Calculated properties

At the r²SCAN level, a neutral Ir antisite on the Rh site (site 1 of 2) in Ir1 Rh2 Zn1 (I4̄m2) (periodic cell with 32 atoms) shows an average outward displacement of the defect's nearest neighbors of 0.001 angstrom and a maximum displacement of a host atom from its unrelaxed position of 0.015 angstrom.
According to HSE, Cu3SbTe4 (I-42m) (remark: doubtful: it includes the strain energy of another functional's geometry) has a formation energy per atom of -0.15 eV atom⁻¹.
According to GGA-PBEsol, the (112̄0) Co1 Pd1 Si4 surface (R3̄m) (thickness t = 5.8 Å) (remark: doubtful: the cell's symmetry or starting geometry may have kept it from a lower structure) has a γ_surf of 1.58 J/m².
According to HSE, Hf3 N7 Ti4 (I4mm) has a formation energy per atom of -1.77 eV atom⁻¹.
At the optB86b-vdW level, substitutional Se on the O site (5-fold site) in dicadmium stannate (Pbam) (1 in every 16 substituted) (remark: doubtful: it includes the strain energy of another functional's geometry) shows a substitution energy E_sub of 3.26 eV.
According to GGA-PBEsol, the (0 1 0) ordered Hf₀.₂Ti₀.₈N surface (Immm) (thickness t = 6.4 Å) has an average DOS within approximately ±0.2 eV of the Fermi level of 0.400 states/eV per atom.
According to optB88-vdW, substitutional Y on the La site in Al4 La1 Sc5 (P4/mmm) (1 in every 4 substituted) (remark: doubtful: it includes the strain energy of another functional's geometry) has a substitution energy E_sub of -0.06 eV.
At the GGA-PBEsol level, Co2 Cu3 Pt2 (C2/m) shows an aggregate compressional wave velocity VP of 4.799 km/s, a vt (polycrystal) of 2.383 km/s and a θD from elastic constants of 344.4 K.
At the MACE-MPA-0 (machine-learned potential) level, Al3 Mn4 Ta1 (P4/mmm) (remark: without LO-TO splitting) shows an ω_max(Γ) of 287 cm^-1.
According to HISS+SOC, SrPdSb (P-6m2) has an average DOS within approximately ±0.2 eV of the Fermi level of 0.431 states/eV per atom and a Fermi velocity averaged over the Fermi surface of 6.978 10⁵ m/s.
According to r²SCAN-L, a neutral vacancy on the Hf sublattice in Hf6 N2 O1 (P3̄1m) (supercell size: 27 atoms, reference: pure elements) (remark: doubtful: it includes the strain energy of another functional's geometry) has a formation enthalpy of 3.40 eV.
According to GGA-PBEsol, the (100) surface of Mg2Y2Cu (Ibam) (12.7 Å film) has a vacuum work function of 2.96 eV.
At the rSCAN level, ordered Sn₀.₅Ge₀.₅ (R3m) shows an average DOS within approximately ±0.4 eV of the Fermi level of 0.047 states/eV per atom.
At the r²SCAN level, substitutional La on the Y site in Hf1 N3 Y2 (I4/mmm) (1 in every 10 substituted) shows a lattice parameter a of 3.391 angstrom, a c-axis lattice parameter of 14.34 angstrom, a ⟨d⟩ from the doped site to its 6 NNs of 2.499 angstrom and a relative change in volume per atom of 1.945 %.
According to Hartree-Fock, orthorhombic lanthanum orthotantalate has a computed largest spacing between adjacent energy levels near the Fermi level of 13.45 eV and a computed energy gap between occupied and unoccupied states of 13.45 eV.
At the GGA-PBEsol level, O substituting for Cl in Rb2NbCl6 (Fm-3m) (1 in 24) shows an average DOS within approximately ±0.4 eV of the Fermi level of 0.667 states/eV per atom.